Calculated properties

crystal; symmetry; case; functional; remark; result
Pb3SnS2Se2; P4/mmm; (110) surface, 11.9 Å film; PBEsol; -; ionisation energy 4.28 eV
triclinic ordered In0.375Ga0.625P0.25As0.75; P1, no. 1; neutral Cu_i center, 32 atoms per supercell, pure elements as reference; LDA; doubtful: it includes the strain energy of another functional's geometry; formation enthalpy 1.37 eV
orthorhombic ordered Cd0.2Hg0.8S0.2Te0.8; Imm2, no. 44; (010) facet, film thickness 11.3 Å; PBEsol; -; ionisation energy 4.90 eV
ScRh2NiB; P4/mmm; Mn substituting for Rh, 1 in 12; PBEsol; -; "density of electronic states g(E) within roughly 0.4 eV on either side of the Fermi level 0.267 states/eV per atom; spin polarization near E_F -37.57 %; total magnetization of the cell 1.964 μB; largest local magnetic moment (spin contribution) 1.880 μB"